{"formula": "RbLi3S2", "sg": "C2/m", "xc": "r2SCAN", "average Rb Bader charge [e]": 0.81, "average Li Bader charge [e]": 0.87, "average S Bader charge [e]": -1.71}
{"formula": "CaZnPF", "sg": "P4/nmm", "xc": "r2SCAN", "average Ca Bader charge [e]": 1.61, "average Zn Bader charge [e]": 0.58, "average P Bader charge [e]": -1.34, "average F Bader charge [e]": -0.86}
{"formula": "Hf3Ni", "sg": "Pm-3n", "xc": "r2SCAN", "average Hf Bader charge [e]": 0.57, "average Ni Bader charge [e]": -1.70}
{"formula": "Mg6Sn2Ge", "sg": "Immm", "xc": "r2SCAN", "average Mg Bader charge [e]": 1.53, "average Sn Bader charge [e]": -3.03, "average Ge Bader charge [e]": -3.09}